DFT results

| crystal | system | theory | remark | distance from F to the nearest surface Ti atom [Å] | distance from F to the farthest surface Ti atom bonded to it [Å] | z coordinate relative to the highest non-hydrogen atom of the slab without adsorbate [Å] |
|---|---|---|---|---|---|---|
| clean anatase TiO2(101) surface | F atom (bonded to 2 Ti of the surface) of reacted F2 (split into 2 × F (on Ti)), surface coverage 0.86 nm⁻² | r²SCAN+rVV10 | other products may be lower | 1.97 | 2.01 | 0.1 |